Calculated properties

DFT (r2SCAN) gives the Mössbauer signal from 197Au nuclei in La2RhAuCd4 (space group #38) a quadrupole splitting (Au) of 3.76 mm/s, a field gradient Vzz (Au) of 34.3 ×10²¹ V/m² and a field gradient's asymmetry (Au) of 0.45.
DFT (r2SCAN) gives ScRhAgAu (space group #47) a field gradient Vzz (Au) of 17.2 ×10²¹ V/m², a field gradient's asymmetry (Au) of 0.36, a quadrupole coupling size (Au) of 228 MHz and a highest NQR line (Au) of 116 MHz.
DFT (r2SCAN) gives ZrTiCo2Ir2Zn2 (space group #115) a field gradient Vzz (Co) of 0.68 ×10²¹ V/m² and a field gradient's asymmetry (Co) of 0.06.
DFT (r2SCAN) gives TlCoVS3 (space group P21/m) a Neel temperature of 202 K, a mean field temperature of 585 K, a fastest magnon speed of 49 km/s and a slowest magnon speed of 6.1 km/s.
r2SCAN + spin-orbit coupling predicts that Ag2FeAlO4 (space group P-3m1) has an orbital moments (spins along [−0.18 −0.35 1], Fe) of 0.019 μB and an orbital moments (spins along a, Fe) of 0.014 μB.
DFT (r2SCAN) predicts that the Mössbauer signal from 193Ir nuclei in KIr2As2 (space group #139) has a quadrupole splitting (Ir) of 1.84 mm/s, a field gradient Vzz (Ir) of 11.9 ×10²¹ V/m² and a field gradient's asymmetry (Ir) of 0.00.
DFT (r2SCAN) predicts that Ba4In2P (space group #139) has a quadrupole coupling size (In) of 276 MHz, a highest NQR line (In) of 46.1 MHz, a field gradient Vzz (P) of -0.16 ×10²¹ V/m² and a field gradient's asymmetry (P) of 0.00.
r2SCAN + spin-orbit coupling gives Fe3Ge2 (space group #187) a magnetic anisotropy constant of -0.21 MJ/m³ and a magnetic anisotropy energy of -0.031 meV per magnetic atom.
DFT (r2SCAN) gives Ti3WIr2 (space group #123) a field gradient Vzz (Ir) of -19.3 ×10²¹ V/m², a field gradient's asymmetry (Ir) of 0.00, a quadrupole coupling size (Ir) of 380 MHz and a highest NQR line (Ir) of 190 MHz.
DFT (r2SCAN) predicts that amorphous Ti0.8Sc0.2O1.9/GaN (remark: a learned potential made the glass) has an insulator density of 3.449 g/cm³ and an insulator's optical permittivity of 4.668.
hybrid DFT (HSE06) gives oxygen incorporated on the arsenic sublattice (OAs) in chalcopyrite BeSnAs2 a transition level above valence band (+1/0) of 0.05 eV, a transition level below conduction band (+1/0) of 1.29 eV, a transition level above valence band (0/-1) of 0.12 eV, a transition level below conduction band (0/-1) of 1.21 eV, a transition level above valence band (-1/-2) of 1.03 eV and a transition level below conduction band (-1/-2) of 0.31 eV.
DFT (r2SCAN) predicts that the 197Au Mössbauer spectrum of Y3AuS6 (space group P-1) has a quadrupole splitting (Au) of 1.91 mm/s, a field gradient Vzz (Au) of 17.9 ×10²¹ V/m² and a field gradient's asymmetry (Au) of 0.18.